Simulation summary

otherwise hydrogen-covered silicon (001)-(2×1) surface with SB steps in the rebonded configuration, reaction Si(SiH3)4(g) → Si(SiH3)3* + SiH3* (dissociative adsorption) at two neighbouring rebonded atoms at a step's foot (bare Si and bare Si), 4.73 nm² surface cell
functional: HSE06-D3(BJ)//r²SCAN+rVV10
remark: not checked against measurements
precursor-state adsorption energy before reaction (negative = bound): -1.00 eV
reaction energy with the separated reactants as the zero of energy, to the product: -3.27 eV

F-terminated α-cristobalite SiO2(101) (4.9 F nm⁻²), etch step (*O)SiF3 + COF2(g) → *OCOF + SiF4(g) (COF2 breaking the last Si-O back bond; once the site has reacted with 2 HF), 1.63 nm² surface cell
functional: RPBE//r²SCAN+rVV10
remark: not checked against measurements
adsorption energy of the pre-reaction complex (negative if exothermic): 0.01 eV
E(separated products) − E(separated reactants): -0.19 eV
rxn energy (sep. reactants → sep. products, best site found): -0.28 eV
ΔE (separated reactants → adsorbed products): 0.02 eV

Cl-covered Si(001)-2×1, reaction SiH3(g) + Cl* → SiH3Cl(g) (abstraction by a radical) at a surface Ge atom next to Ge, 2.36 nm² cell
functional: RPBE//r²SCAN+rVV10
remark: not checked against measurements
precursor-state adsorption energy before reaction (negative = bound): 0.06 eV
energy of reaction between isolated reactants and isolated products: -1.25 eV
ΔE_rxn from the separated reactants to the adsorbed products, prior to desorption: -1.14 eV
product desorption energy: -0.10 eV